r²SCAN gives AgPd$_{2}$Sr$_{2}$ (space group P4/mbm, tetragonal) a unit-cell parameter a of 7.624 Å and a cell parameter along the c axis of 4.249 Å.

r²SCAN gives Ga$_{5}$Rh$_{2}$ (space group P$\bar{1}$, triclinic) a unit-cell parameter a of 4.752 Å, a unit cell dimension b of 6.953 Å and a cell parameter along the c axis of 7.358 Å.

r²SCAN gives Ga$_{2}$Cu$_{2}$Se$_{3}$Te (space group C2, monoclinic) a unit-cell parameter a of 12.64 Å, a unit cell dimension b of 5.711 Å and a cell parameter along the c axis of 5.727 Å.

GGA-PBEsol gives Fe$_{Pt}$ (site 1 of 3) in monoclinic Pt$_{3}$Si (4.17% Fe-doped) a unit-cell parameter a of 7.759 Å, a unit cell dimension b of 7.710 Å, a cell parameter along the c axis of 5.379 Å, an average distance from the impurity site to the 2 nearest atoms of 2.367 Å and an atomic volume change ΔΩ/Ω$_{0}$ of -0.985 %.

GGA-PBEsol predicts that Mn$_{Co}$ in CoMo$_{3}$ (space group Pm$\bar{3}$n, cubic) (site fraction 1/8) has a unit-cell parameter a of 4.834 Å, an average distance from the impurity site to the 12 nearest atoms of 2.707 Å and an atomic volume change ΔΩ/Ω$_{0}$ of 0.231 %.

r²SCAN gives Zr$_{Hf}$ in V$_{2}$TaHfGe$_{2}$ (space group P4mm, tetragonal) (site fraction 1/4) a unit-cell parameter a of 3.632 Å, a cell parameter along the c axis of 7.181 Å, an average distance from the impurity site to the 5 nearest atoms of 2.707 Å and an atomic volume change ΔΩ/Ω$_{0}$ of 0.330 %.

r²SCAN predicts that Ir$_{Cr}$ in C15 Cr$_{2}$Nb (site fraction 1/16) has a unit-cell parameter a of 6.934 Å, an average distance from the impurity site to the 6 nearest atoms of 2.531 Å and an atomic volume change ΔΩ/Ω$_{0}$ of 0.862 %.

r²SCAN gives F substituting for N in c-Zr3N4 (space group I-43d) (1 in 16) a unit-cell parameter a of 6.812 Å, an average distance from the impurity site to the 9 nearest atoms of 2.576 Å and an atomic volume change ΔΩ/Ω$_{0}$ of 1.478 %.

HSE gives Ca substituting for Ba in 2H-BaNiO3 (space group P63/mmc) (1 in 6) a unit-cell parameter a of 5.575 Å, a cell parameter along the c axis of 4.770 Å, an average distance from the impurity site to the 12 nearest atoms of 2.841 Å and an atomic volume change ΔΩ/Ω$_{0}$ of -2.561 %.

r²SCAN predicts that Zn$_{Hg}$ in AlHg$_{2}$AgTe$_{4}$ (space group I$\bar{4}$2m, tetragonal) (site fraction 1/8) has a unit-cell parameter a of 6.475 Å, a cell parameter along the c axis of 12.45 Å, an average distance from the impurity site to the 4 nearest atoms of 2.675 Å and an atomic volume change ΔΩ/Ω$_{0}$ of -1.346 %.

r²SCAN gives MoZnF$_{6}$ (space group R$\bar{3}$, rhombohedral) a unit-cell parameter a of 5.084 Å, a cell parameter along the c axis of 14.08 Å, a D$_{calc}$ of 4.351 g/cm3, an avg. NN distance r$_{NN}$ of 1.969 Å and a separation of the closest pair of atoms of 1.961 Å.

r²SCAN predicts that RhMn$_{3}$N (space group P$\bar{4}$m2, tetragonal) has a unit-cell parameter a of 3.947 Å and a cell parameter along the c axis of 3.882 Å.